* melt-quenched amorphous InGaZnO4 (quench rate 270 K/ps), O atom (of a hydroxyl; neighbours Ga at 2.02 Å (which has 5 O), Zn at 2.07 Å (5 O), In at 2.23 Å (5 O); H at 0.974 Å; 0.97 Å from the defect) at interstitial H (charge +1; as a hydroxyl; nearest metals Zn at 2.6 Å, Ga at 2.7 Å, In at 2.7 Å, Zn at 2.7 Å and Zn at 2.8 Å): DFT-r2SCAN (remark: not checked against measurements; a learned potential made the glass; without the cell's charged background, about 0.2 eV higher per unit of positive charge; with the core hole its sign may differ) O 1s BE shift (initial state only) vs. mean O BE of the defect-free film 0.94 eV, initial-state contribution to the O 1s binding energy shift, referenced to the same atom with no defect present 1.21 eV
* amorphous In-Ga-Zn-O (In:Ga:Zn = 4:2:3), O atom (bonded to 3 In and 1 Zn; 3.16 Å from the defect) at an O vacancy holding one H (charge +1; as H on metal; the missing O was bonded to 3 In; nearest metals In at 2.0 Å, In at 2.2 Å, In at 2.2 Å, Ga at 3.0 Å and Zn at 3.1 Å): DFT-r2SCAN (remark: not checked against measurements; a learned potential made the glass; without the cell's charged background, about 0.2 eV higher per unit of positive charge; with the core hole its sign may differ) O 1s BE shift (initial state only) vs. mean O BE of the defect-free film -0.01 eV, initial-state contribution to the O 1s binding energy shift, referenced to the same atom with no defect present 0.15 eV